Simulation summary

Compound, Space group, Functional, net magnetization [μB per atom]
rhombohedral RbRa2Ni2F9, R3m, r2SCAN+U, 0.00
monoclinic Y2Cu, C2/m, DFT-r2SCAN, 0.24
rhombohedral Mn3TeS8, R-3m, r2SCAN+rVV10, 0.75
tetragonal Zr2Co5ZnB2, P4/mbm, DFT-r2SCAN, 0.00
Cs2AgMnS4, Fddd, r2SCAN+rVV10, 0.00
orthorhombic CsAg4Cl7, Immm, r2SCAN+rVV10, 0.07
Tl2NiAs2O6, P-1, r2SCAN+U+rVV10, 0.00
NaCrSeS, R3m, DFT-r2SCAN, 0.75
Fr2PaAt6, Fm-3m, r2SCAN+rVV10, 0.00
cubic Ba2HfTcO6, Fm-3m, DFT-r2SCAN, 0.00
orthorhombic V2Ru5Ir, Amm2, DFT-r2SCAN, 0.07
orthorhombic Cs2MnTaS4, Fddd, r2SCAN+rVV10, 0.50
triclinic C4H12Co2N2O8P2, P-1, r2SCAN+U+rVV10, 0.00
K4AmO4, C2/m, DFT-r2SCAN, 0.56
La12Ni6O25, C222, r2SCAN+U, 0.08
orthorhombic Mn3AlB4, Pmmm, DFT-r2SCAN, 0.00
BaGdCl5, C2/c, r2SCAN+rVV10, 1.00
rhombohedral FeC4O4·2H2O, R-3, r2SCAN+U+rVV10, 0.09
Cs4Ce3PuSe8, R-3m, r2SCAN+rVV10, 0.38
monoclinic ScMnZn11, C2/m, DFT-r2SCAN, 0.00
tetragonal Ti2NbIr, P42/mmc, DFT-r2SCAN, 0.00
NaCeAuSe3, P21/m, r2SCAN+rVV10, 0.04
monoclinic Sr3Fe2TcO9, C2/m, r2SCAN+U, 0.27
tetragonal GaNbVO6, P42nm, r2SCAN+U, 0.00